{"formula": "CsTa(BO3)2", "sg": "R-3m, no. 166", "case": "temperature: 300", "xc": "Boltzmann equation in r²SCAN", "average κL at room temperature (BTE, r2SCAN) [W/m-K]": 1.75}
{"formula": "KScS2", "sg": "R-3m, no. 166", "xc": "r²SCAN, of the electrons alone, at long wavelengths", "RI": 2.260, "optical anisotropy Δn": 0.365}
{"formula": "LiNbO3-type ZnTiO3", "sg": "R3c", "case": "temperature: 300", "xc": "Boltzmann equation in r²SCAN", "average κL at room temperature (BTE, r2SCAN) [W/m-K]": 5.25, "lowest directional κL at room temperature (r2SCAN) [W/m-K]": 5.00, "anisotropy factor κ_lat(max)/κ_lat(min) at room temperature from the BTE with the r2SCAN meta-GGA": 1.14, "average phonon linewidth-to-frequency ratio at room temperature from the Boltzmann transport equation with r2SCAN [%]": 3.4, "ratio of coherence conductivity κc to total lattice thermal conductivity κL at room temperature (BTE with the r2SCAN functional) [%]": 11}
{"formula": "Li2V8Au3H7", "sg": "I4mm, no. 107", "xc": "PBEsol", "calculated energy gap [eV]": 0.00}
{"formula": "Li2BiSeBr3", "sg": "R3m, no. 160", "xc": "optB86b-vdW", "volume [Å³/atom]": 27.8}
{"formula": "Ag3AuBr4", "sg": "Pm-3m, no. 221", "xc": "HSE06", "calculated energy gap [eV]": 0.10}
{"formula": "NaCuCO3", "sg": "Ibca", "xc": "r²SCAN+rVV10", "volume [Å³/atom]": 11.0}
{"formula": "Tm2O2Se", "sg": "I4/mmm, no. 139", "xc": "HSE06", "remark": "4f levels left out", "calculated energy gap [eV]": 2.85}